Simulation summary

[PBEsol] Ni4InSn2Sb (#25): formation energy = -0.2 eV per atom